Simulation summary

Formula; Symmetry; Theory; Calculated minimum vertical gap between the valence and conduction bands [eV]; Calculated electronic band gap Eg with SOC included [eV]
Bi2In3Sb4S12Cl3; C2/m; HSE06; 2.00; 1.90